First-principles data

1. Sr6Pd5 [Immm, No. 71]: r2SCAN (ρλ)_max (worst transport axis) 49.5 ×10⁻¹⁶ Ω m²
2. EuNi5In [R-3m]: r2SCAN CIELAB lightness L* 82, CIE 1976 a* coordinate 0.00, yellowness (b*) 5, C* value in CIELAB color space 5
3. Zn2In2Sn [P2/m, No. 10]: r2SCAN energy width ΔE of the hyperbolic window 0.00 eV, average interband ε₂ between 800 and 2500 nm 63
4. HoAsO [Imm2, No. 44]: r2SCAN V/N 18.1 Å³/atom
5. Ba(IO3)2·H2O [C2/c, No. 15]: r2SCAN + SOC magnitude of the valence-band spin splitting 0.00 meV, valence-band spin-splitting strength αv 0.00 eV Å, conduction band spin-splitting energy 0.00 meV, spin-splitting coefficient αCB 0.00 eV Å
6. Ag2Al5 [R-3m, No. 166]: r2SCAN G 34.0 GPa, elastic modulus 91.4 GPa, Poisson's ratio ν 0.34, crystal density 5.10 g/cm3, bulk modulus of elasticity 97.2 GPa, universal anisotropy index A^U 0.86
7. MgTaRh2 [Fm-3m, No. 225]: r2SCAN V/N 15.2 Å³/atom
8. Bi2Ta3Se6 [P63/mcm, No. 193]: r2SCAN+rVV10 N(EF) with SOC 0.35 per eV per atom